Simulation summary

[r2SCAN+rVV10] monoclinic As1 F5 N4 S4 (space group P21/m): hole effective mass at 7 degrees from the crystallographic a direction = 1.3 m_e, b-axis hole mass m_h,b = 9.0 m_e, hole eff. mass (7° from ab-plane normal) = 10 m_e
[DFT-r2SCAN] tetragonal Co4 Zn1 (space group I4/m): G = 72.3 GPa, Young's modulus of elasticity = 192 GPa, Poisson's ratio = 0.33, crystal density = 8.89 g/cm3, bulk modulus = 187 GPa, A^U = 3.7
[DFT-r2SCAN] HfTiZnAl (space group P4mm): mean Hf Bader volume = 16.9 Å³, mean Ti Bader volume = 12.9 Å³, mean Zn Bader volume = 18.8 Å³, mean Al Bader volume = 19.4 Å³
[r2SCAN+rVV10] Ba2U3S8 (space group C2/m): mean atomic volume = 31 Å³/atom